At the harmonic transition-state theory on RPBE//rev-vdW-DF2 level, the reaction HI* → H* + I* on Rh(111) precovered with 1.9 (MeCp) per nm² (in-plane cell area 1.57 nm²) (remark: the saddle is mainly another motion than the bond's breaking) shows a log10 of the backward rate constant in site⁻¹ s⁻¹ at 300 °C and unit coverages of -3.8. According to harmonic transition-state theory on RPBE//rev-vdW-DF2, Si2H6* → SiH3SiH2* + H* on acac-precovered Ru(0001) (2.5 acac/nm²) (1.59 nm² cell, acac: acetylacetonate) (remark: an adsorbate has partly split) has a log10 of the backward rate constant in site⁻¹ s⁻¹ at 300 °C and unit coverages of 8.2. At the harmonic transition-state theory on RPBE//rev-vdW-DF2 level, the reaction Zn(iPr-amd)(C2H5)* → Zn(iPr-amd)* + C2H5* on Cu(111) (iPr-amd: N,N'-diisopropylacetamidinate) shows a log10 of the backward rate constant in site⁻¹ s⁻¹ at 300 °C and unit coverages of -0.4 and a common logarithm of the reaction probability per molecule striking the surface from the gas at 300 °C of -20.7. According to harmonic transition-state theory on optB88-vdW//rev-vdW-DF2, MoCl5(a) → MoCl4(a) + Cl(a) on Si-terminated t-MoSi2(112) predosed to a coverage of 19.4 Mo atoms/nm² (in-plane cell area 1.24 nm²) (remark: the same calculation in rev-vdW-DF2 missed its lab check on clean surfaces' barriers; an adsorbed state may be short-lived; it may split as it lands; the surface itself rearranges; the layer rearranges into a lower form than its reference; the saddle has no imaginary mode on a rigid slab; further bonds break past the saddle) has a log10 of the backward rate constant in site⁻¹ s⁻¹ at 300 °C and unit coverages of -4.6.